Computed values

At the N12 level, Si substituting for Sn in Be2Sn2P3As (space group C2) (1 in 12) (remark: doubtful: the cell isn't fully relaxed) shows a substitution energy of -0.25 eV.
According to optB88-vdW, Ga substituting for Au (5-fold site) in Sr2Au3Zn4Al (space group C222) (1 in 9) (remark: doubtful: it includes the strain energy of another functional's geometry) has a substitution energy of 0.68 eV.
According to PET-MAD-S 1.6 (machine-learned potential), Li substituting for Mg in Mg4Co (space group I4/m) (1 in 20) has a substitution energy of 0.16 eV.
At the HSE06 hybrid DFT level, Hf substituting for Mg in bridgmanite (MgSiO3) (space group Pnma) (1 in 8) (remark: doubtful: it includes the strain energy of another functional's geometry) shows a substitution energy of 5.82 eV.
According to HSE06 hybrid DFT, a Sn atom occupying a Ga lattice site (Sn(Ga)) (site 2 of 7) in monoclinic ordered In₀.₁₂₅Ga₀.₈₇₅P₀.₆₂₅As₀.₃₇₅ (space group Pm, #6) (1 out of 28) (remark: doubtful: it includes the strain energy of another functional's geometry) has a substitution energy of 2.13 eV.
According to r2SCAN meta-GGA, a Pd atom occupying a Pt lattice site (Pd(Pt)) (4-fold site) in orthorhombic Co1 Ge4 La2 Pt3 (space group C222, #21) (1 out of 9) has a substitution energy of 0.37 eV.
At the r2SCAN meta-GGA level, a Sr atom occupying a vanadium lattice site (Sr(V)) in D022 VAl₃ (space group I4/mmm, #139) (1 out of 9) shows a substitution energy of 4.22 eV.
According to r2SCAN+SOC, a Bi atom occupying a Si lattice site (Bi(Si)) in tetragonal In1 La2 Si2 (space group P4/mbm, #127) (1 out of 12) (remark: doubtful: it includes the strain energy of another functional's geometry) has a substitution energy of 0.37 eV.
At the DFT-LDA level, a Pt atom occupying a Ti lattice site (Pt(Ti)) in C11b Ti₂Pd (1 out of 18) (remark: doubtful: it includes the strain energy of another functional's geometry) shows a substitution energy of -0.39 eV.
According to DFT (PBEsol), a Fe atom occupying a Co lattice site (Fe(Co)) (next to 6 Co, 3 Cu and 5 Ti) in rhombohedral Co4 Cu1 Ti3 (space group R3̄m, #166) (1 out of 16) (remark: doubtful: the cells may be in different spin or electronic states, so their differences needn't come from the stated change) has a substitution energy of 0.14 eV.
At the r2SCAN+rVV10 level, a Fe atom occupying a Pt lattice site (Fe(Pt)) in tetragonal Ca1 In5 Pt1 (space group P4/mmm, #123) (1 out of 4) shows a substitution energy of 2.17 eV.
According to optPBE-vdW, a Ga atom occupying a Zn lattice site (Ga(Zn)) (next to 1 Ni, 7 Rh and 6 Zn) in trigonal Ni1 Rh2 Zn3 (space group P3̄m1, #164) (1 out of 18) (remark: doubtful: it includes the strain energy of another functional's geometry) has a substitution energy of -0.88 eV.